* AgSbS₁₆F₆ [C2/c, monoclinic], under an applied pressure of 0.5 GPa: DFT (LDA) hole effective mass (harmonic mean over directions) 2.283 m_0
* CdPb4S5 [I4/mmm], -2% uniaxial strain along [100]: DFT-r2SCAN hole effective mass (harmonic mean over directions) 0.248 m_0, E(ε) − E(0) 2.150 meV atom⁻¹, uniaxial stress σ (positive in tension) -1.278 GPa
* wurtzite ZnO [P6₃mc, hexagonal], (101̄0) in-plane biaxial strain of -2.4%: SCAN+rVV10 hole effective mass (harmonic mean over directions) 0.559 m_0, E(ε) − E(0) 8.818 meV atom⁻¹, average in-plane stress (tensile positive) -4.691 GPa; vs experiment: unstrained ZnO (P63mc): hole mass = 0.59 m_e (overall value)
* CN6O [Pnma]: r²SCAN+D3(BJ) (remark: doubtful) hole effective mass (harmonic mean over directions) 3.020 m_0